First-principles data

*CH3 → *CH2 + *H over Mo(110) was studied in rev-vdW-DF2 (remark: not checked against measurements), where its Δ_rE for separately adsorbed species equals -0.24 eV.

Within RPBE//rev-vdW-DF2, CH* + O* → OH* + C* on the Ru(10-11) surface (remark: not checked against measurements) is found to have a Δ_rE for separately adsorbed species of 0.57 eV.